DFT results

We ran r²SCAN on monoclinic Ni10SnGe (C2/m) and found that its density is 9.433 g/cm³, its mean distance to the nearest neighbour is 2.470 Å, its lattice constant a is 7.255 Å, its lattice constant b is 7.166 Å, its lattice constant c is 5.571 Å and its β of the conventional cell is 108.9 °.

When CdBe2S3 (I-4m2) is calculated with GGA-PBEsol, the density is 3.639 g/cm³, the mean distance to the nearest neighbour is 2.183 Å, the lattice constant a is 3.585 Å, the lattice constant c is 16.09 Å and the mean distance from the Be site to its 4 nearest neighbours is 2.129 Å.

We ran r²SCAN on BaPtZn2Si (I4mm) and found that its density is 7.919 g/cm³, its mean distance to the nearest neighbour is 2.674 Å, its lattice constant a is 4.457 Å, its lattice constant c is 10.37 Å and its mean distance from the Pt site to its 5 nearest neighbours is 2.608 Å.

When In2GaAlSb4 (Pm) is calculated with HSE06, the density is 5.270 g/cm³, the mean distance to the nearest neighbour is 2.706 Å, the lattice constant a is 7.770 Å, the lattice constant b is 4.492 Å, the lattice constant c is 7.784 Å and the β of the conventional cell is 109.4 °.

When orthorhombic Co9Cu2Pd (Immm) is calculated with r²SCAN, the density is 9.277 g/cm³, the mean distance to the nearest neighbour is 2.477 Å, the lattice constant a is 3.590 Å, the lattice constant b is 7.064 Å, the lattice constant c is 10.79 Å and the mean distance from Pd to its 12 nearest neighbours is 2.559 Å.

When InAlTe2 (Cm) is calculated with rVV10, the density is 5.032 g/cm³, the mean distance to the nearest neighbour is 2.812 Å, the lattice constant a is 7.011 Å, the lattice constant b is 12.47 Å, the lattice constant c is 6.944 Å and the β of the conventional cell is 120.3 °.

We ran r²SCAN on orthorhombic HfPdPtAu (F222) and found that its density is 16.96 g/cm³, its mean distance to the nearest neighbour is 2.857 Å, its mean distance from Pd to its 12 nearest neighbours is 2.862 Å and its mean distance from Pt to its 12 nearest neighbours is 2.862 Å.

We ran r²SCAN on tetragonal HfPt6Ga (P4/mmm) and found that its density is 18.95 g/cm³, its mean distance to the nearest neighbour is 2.798 Å, its lattice constant a is 5.612 Å, its lattice constant c is 3.947 Å and its mean distance from the Pt site to its 12 nearest neighbours is 2.801 Å.

When tetragonal ScPS (P4/nmm) is calculated with r²SCAN, the density is 3.600 g/cm³, the mean distance to the nearest neighbour is 2.562 Å, the lattice constant a is 3.511 Å, the lattice constant c is 8.083 Å and the mean distance from the P site to its 4 nearest neighbours is 2.482 Å.

We ran r²SCAN on rhombohedral NaAg2YCl6 (R-3) and found that its density is 3.449 g/cm³, its mean distance to the nearest neighbour is 2.669 Å, its lattice constant a is 6.826 Å, its lattice constant c is 19.35 Å and its mean distance from the Na site to its 6 nearest neighbours is 2.798 Å.

When NaGaGeBrCl5 (P1) is calculated with GGA-PBEsol, the density is 3.073 g/cm³, the mean distance to the nearest neighbour is 2.463 Å, the lattice constant a is 6.147 Å, the lattice constant b is 6.516 Å, the lattice constant c is 6.559 Å and the mean distance from the Na site to its 7 nearest neighbours is 3.073 Å.

We ran r²SCAN on BaLa2Ru (R3m) and found that its density is 5.479 g/cm³, its mean distance to the nearest neighbour is 3.194 Å, its lattice constant a is 4.245 Å, its lattice constant c is 30.07 Å and its mean distance from the Ru site to its 6 nearest neighbours is 2.846 Å.